Calculated properties

At the TASK level, Pt2SnHfSe8 in No. 10 shows a mean electron effective mass of 0.41 electron masses. At the DFT (PBEsol) level, InLaS2 in No. 166 shows a mean electron effective mass of 1.28 electron masses. According to r2SCAN+rVV10, Zn4TeS3 in Pm has a mean electron effective mass of 0.20 electron masses. According to r2SCAN-L, BeMgCd2TeSe3 in Cm has a mean electron effective mass of 0.17 electron masses. According to HSE06 hybrid DFT, Zn2GeSiAs4 in No. 121 has a mean electron effective mass of 0.16 electron masses. At the DFT (PBEsol) level, ZnCd3Mg2S6 in No. 21 shows a mean electron effective mass of 0.18 electron masses. According to AM05, Mg2Hg2S3Se in No. 25 has a mean electron effective mass of 0.13 electron masses. At the r2SCAN meta-GGA level, Al3CuP2Se2 in No. 115 shows a mean electron effective mass of 0.41 electron masses. At the HSE06 hybrid DFT level, CdBeGe2As4 in No. 121 (remark: doubtful: the gap is so narrow that the bands may be inverted) shows a mean electron effective mass of 0.13 electron masses. At the r2SCAN+D3(BJ)-ATM level, Pd2YLaO5 in No. 6 shows a mean electron effective mass of 1.40 electron masses. According to HISS+SOC, ZnHgBe2Te4 in No. 156 has a mean electron effective mass of 0.47 electron masses. At the SOGGA level, AlIn4As2P3 in No. 44 shows a mean electron effective mass of 0.05 electron masses. According to HSE06+D3(BJ), Na2ThBrCl5 in Cm has a mean electron effective mass of 1.49 electron masses. At the EV93 level, MgGeF4 in No. 38 shows a mean electron effective mass of 0.53 electron masses. At the r2SCAN meta-GGA level, Sc2In2AlN5 in R-3m shows a mean electron effective mass of 0.49 electron masses. According to HSE06+D3(BJ), Nb2O2I3Br in P1 has a mean electron effective mass of 0.84 electron masses.